Relaxed structures from a DFT study of the gas-phase protolysis MoF5 + (CH3)2NNH2 → Mo(CH3N(CH3)NH)F4 + HF

They can include metastable forms and fragments. Learned potentials proposed many of the starting structures.

A free molecule (2 C, 4 F, 7 H, 1 Mo and 2 N atoms, doublet), relaxed in ωB97X-D3(BJ):
16
pbc="F F F"
Mo 0.574 -1.597 0.199
C -1.395 0.76 0.341
H -1.293 1.127 1.37
H -2.069 -0.103 0.335
H -1.78 1.565 -0.306
N -0.066 0.348 -0.135
C 0.913 1.447 -0.141
H 1.063 1.787 0.893
H 1.858 1.075 -0.548
H 0.53 2.271 -0.763
N -0.004 -0.447 -1.306
H -0.948 -0.654 -1.631
F 0.633 -1.224 2.021
F 2.39 -1.116 0.087
F -1.224 -2.161 0.473
F 0.817 -3.078 -0.889

The reactants' complex (2 C, 5 F, 8 H, 1 Mo and 2 N atoms, doublet), relaxed in ωB97X-D3(BJ):
18
pbc="F F F"
Mo -0.57 0.157 -1.673
F -1.118 0.11 -3.435
F -0.542 1.939 -1.292
F -2.346 0.123 -1.058
F 1.252 0.284 -2.163
F -0.465 -1.675 -1.53
C -0.811 -0.66 1.323
H -1.166 -1.606 0.894
H -1.656 0.035 1.387
H -0.374 -0.841 2.317
N 0.22 -0.081 0.437
C 0.707 1.191 1.017
H 1.15 0.984 2.002
H 1.465 1.623 0.351
H -0.13 1.892 1.105
N 1.356 -0.984 0.467
H 2.007 -0.627 -0.231
H 1.021 -1.865 0.084
